BiAg2S3(-121) [P-1, triclinic] (3 S termination above Ag4Bi2) was studied in DFT-r2SCAN, where its average surface stress (f_xx + f_yy)/2 (positive in tension) equals 0.3 N/m. Within DFT-r2SCAN, NiAs-type titanium arsenide(0001) [P63/mmc, hexagonal] (a half layer of As termination above Ti) is found to have an average surface stress (f_xx + f_yy)/2 (positive in tension) of 1.5 N/m.